We ran PBEsol on the band of the O-H stretch of weakly hydrogen-bonded OH bonded to Mg and Si (one mode per cell) at the reacting site after the step Mg-O-H* + HfCl4 → Mg-O-HfCl3* + HCl (earlier: MgCp2 binds at O-H and loses Cp as CpH, then H2O replaces the grafted group's Cp with OH, releasing CpH) on α-cristobalite SiO2(101) with 4.9 single silanols per nm² (1.6 nm² cell) (remark: not checked against measurements; the product may have lower forms; rough, from few k-points) and found that its infrared intensity (per cell, summed over both in-plane directions) is 250 km/mol.